## cubic Y2O3 (Ia-3), N on O's site next to a vacancy of Y, in its lowest form at each charge
DD-r2SCAN results
remark: not checked against measurements
relaxation volume ΔV_rel of the +1 charge state, Fermi energy at the valence band edge: -0.4 Å3
Ω_rel for q = +1 with E_F at the conduction-band minimum: 4.3 Å3

## bare C54-TiSi2(001), surface Ti atom (bonded to 7 Si, and to Cl of the adsorbate; 0.1 Å above the adsorbate-free surface's top heavy atom) beside reacted HCl (split into Cl (on Ti) and H (on Si and Ti)), coverage 0.64 per nm²
RPBE ΔSCF on r2SCAN+rVV10 geometries results
remark: its lab check passed, but had no case like this; the thin slab distorts; the surface is metastable, as it has a lower form; includes a rearrangement of the slab; its calibration, in a metal, may not carry over; other products may be lower
E_B(Ti 2p3/2) (E_F = 0, calibrated to one experimental line): 454.03 eV

## Ge (Fd-3m) with B on 3.12% of the Ge sites (1.4×10²¹ cm⁻³), periodic array of neutral dopants, at the undoped r2SCAN lattice, no spin-orbit coupling, conduction band edge taken at L
TASK on r2SCAN geometries results
remark: not checked against measurements
valence band maximum relative to the Fermi level: 0.532 eV
ε_c − ε_F: 1.238 eV

## CHNH₂* on Al-terminated θ-CuAl₂(001)
rev-vdW-DF2 results
shortest C–Al bond length between adsorbate and surface: 2.02 Å
shortest N–Al bond length between adsorbate and surface: 2.04 Å
C–H bond length in the adsorbate: 1.10 Å
C–N bond length in the adsorbate: 1.51 Å
N–H bond length in the adsorbate: 1.03 Å

## indium phosphide, (O_P + N_P) complex, charge 0, Cs symmetry, local vibrational mode: the 3rd highest of 6, mainly a stretch of In-N
r2SCAN results
ω_harm: 400 cm^-1
harmonic frequency calculated in the 64-atom host supercell with one k-point: 401 cm^-1
ω_harm (¹⁶O→¹⁸O at defect O): 400 cm^-1
ν̃_harm (¹⁴N → ¹⁵N at the defect's N): 388 cm^-1

## 5-layer stack of WSe2 in AbA CaC AbA BcB CbC stacking, sites lettered from the bottom, anions in capitals
HSE06-D3(BJ) on r2SCAN+rVV10 geometries results
remark: not checked against measurements
ΔV (top vacuum − bottom vacuum): -46.7 mV
vertical electric polarisation P_2D (upwards taken as positive): -0.413 pC/m

## clean (110)-oriented RuAl surface, S atom (bonded to H and C, and to 2 Ru of the surface) of intact adsorbed MeSH, coverage 1.00 per nm²
r2SCAN+rVV10 results
remark: at best metastable, as a reacted form is lower
interatomic distance between bonded S and H atoms: 1.36 Å
interatomic distance between bonded S and C atoms: 1.83 Å
adsorbate–surface S–Ru bond length: 2.30 Å
height along the surface normal, measured from the adsorbate-free slab's topmost heavy atom: 1.9 Å

## amorphous In-Zn oxide (In:Zn = 1:5), O atom (bonded to 4 Zn; 3.40 Å from the defect) at interstitial H (charge -1; as a hydroxyl; nearest metals Zn at 2.4 Å, Zn at 2.5 Å, Zn at 2.5 Å, Zn at 2.6 Å and Zn at 2.7 Å)
HSE06 on r2SCAN geometries results
remark: such values missed their lab check; a learned potential made the glass; metals trap two of the electrons, and in HSE06 such forms are almost never as stable as charge +1; includes a lasting rearrangement of the glass
¹⁷O NMR quadrupolar coupling parameter C_Q: -2.12 MHz

## Cl⁻ + Ti(NH₂)₃ dissociation channel of isolated TiCl(NH₂)₃⁻
ωB97M-V//ωB97X-D3(BJ) results
remark: not checked against measurements
ΔE of dissociation at 0 K: 1.76 eV

## the aqueous cleavage of the Mo-O bond of MoO2(OH)-OMoO2OH (a cluster model of MoO3) by HCl, 3 further explicit waters, etchant at 1 mol/L, its parts already together, a path on which the metal first binds the new group
PBE0-D3(BJ)/SMD//B3LYP-D4 results
remark: this method missed its lab check; the metal has fewer neighbors than in many solids, so may react far more easily than its film; the metal may hold too few waters; ωB97M-V's barriers on metals are below measured ones; forms with a further bridge, which can be much lower, were left out
Gibbs free energy barrier at 25 °C (largest rise from the reactants or any preceding minimum): 82.9 kJ mol⁻¹
base-10 logarithm of the per-bond Eyring rate in s⁻¹ at 25 °C and a pre-associated etchant concentration of 1 mol L⁻¹: -1.7

## W_Ti in Ti₅Si₃(0001) (Si/Ti-terminated, site depth 0.2 Å)
rev-vdW-DF2 results
Δz of W from the topmost clean-surface atoms (positive outward): -0.52 Å
distance of W from the ideal lattice position: 0.52 Å
W–Si NN distance: 2.55 Å
W–Ti NN distance: 2.69 Å
Bader net atomic charge Q(W): -0.52 e
maximum host-atom displacement: 0.11 Å

## m-zirconia, Fe_Zr, charge +1, spin 5/2, about C1 symmetry, nucleus: O with 1 Fe at 1.96 Å and 3 Zr at 2.19 to 2.56 Å, 1.96 Å from the atom with the most spin
HSE06 results
p-projected spin magnetization within the atom's PAW sphere: 0.016 electrons

## third intermediate in the aqueous cleavage of the Si-O bond of Si(OH)2F-OSiH3 (a cluster model of SiO2) by NH3, 3 further explicit waters, etchant at 1 mol/L, associative path; at this point: adduct
B3LYP-D4/C-PCM results
distance between the central Si and the leaving O: 1.958 Å
Si-N bond length (entering group): 1.952 Å
angle between the newly formed bond and the leaving-group bond: 176 °

## a-HfO₂ slab with 6.7 surface OH per nm², reaction O-H* + HfCl4 → O-HfCl3* + HCl at a full inhibitor layer of acetylacetone (enol) (bound by Hacac + OH* → C5H7O2* + H2O; 3.3 per nm²), 1.19 nm² cell, gas at 10 Pa
transition-state theory on rev-vdW-DF2//r2SCAN+rVV10 results
remark: not checked against measurements; from a constrained structure, not a true saddle; one patch of a glass that a learned potential made; the top may be a constrained point on the way into the layer; with estimated vibrations
log10(net TOF / s⁻¹) at 150 °C, without competing reactions: -8.7
log10(net TOF / s⁻¹) at 250 °C, without competing reactions: -7.4
log10(net TOF / s⁻¹) at 350 °C, without competing reactions: -6.4

## low-density non-crystalline InGaZnO₄ (mass density 5.24 g/cm³), Ga atom (bonded to 4 O; 3.65 Å from the defect) at interstitial H (charge -1; as H on metal; nearest metals Zn at 1.6 Å, Zn at 1.7 Å, Ga at 3.0 Å, In at 3.1 Å and Zn at 3.1 Å)
HSE06 on r2SCAN geometries results
remark: such values missed their lab check; a learned potential made the glass; usually not the lowest form at this charge; includes a lasting rearrangement of the glass; the sign means little, as η is near 1
⁷¹Ga quadrupolar coupling constant C_Q: -13.6 MHz

## borosilicate glass with four B to 15 Si (modelled as Si30B8O72), reaction B-O + NH3 → B-NH2 + H-O of one molecule with one B-O bond, mean over 3 typical bonds
PBE0-D3(BJ) on r2SCAN+rVV10 geometries results
remark: the same calculation in r2SCAN+rVV10 missed its lab check on reaction energies; the glass is a bond-switching model
net reaction energy E_rxn (reference: molecule in vacuum and empty glass matrix, negative values favorable): 0.24 eV